Calculations on CrFeB2 (space group I41md) with GGA-PBE yield a largest local moment of 1.50 μB, a μ_0M_s of 0.67 T, a magnitude of the spin polarisation P at the Fermi energy of 23 % and an energy gain of the FM state over the most stable alternative spin configuration of 15 meV per magnetic atom. Calculations on Co12Pt4C (space group Im-3m, #229) with r2SCAN meta-GGA yield a magnetic moment per atom of 1.34 Bohr magnetons per atom. With r2SCAN meta-GGA, we obtain for Ca5Mn3Tc8O24 (space group R3, #146) a largest local moment of 4.12 μB, a μ_0M_s of 0.38 T and an energy gain of the FM state over the most stable alternative spin configuration of -206.5 meV per magnetic atom. Calculations on CoHfF6 (space group R-3m, #166) with r2SCAN+U yield a magnetic moment per atom of 0.00 Bohr magnetons per atom.